{"formula": "Sb2O2Se", "sg": "Immm", "case": "under an applied pressure of 1 GPa", "xc": "rMS-RPBEl", "DOS near EF (about ±0.2 eV) [states/eV per atom]": 0.077}
{"formula": "Ti6CuP2", "sg": "P-62m", "xc": "TM", "DOS near EF (about ±0.2 eV) [states/eV per atom]": 0.796}